DFT results

TiNbRuAl5 in P4/mmm / r²SCAN / volume 15 Å³ per atom